DFT results

With r²SCAN, we obtain for Ru2O5 (C2/c) a maximum magnetic moment on an individual atom of 0.96 Bohr magnetons, a spontaneous magnetization of 0.00 T, an abs(P(E$_F$)) of 0.00 % and an E(lowest non-FM order) − E(FM) of -105.3 meV per magnetic atom.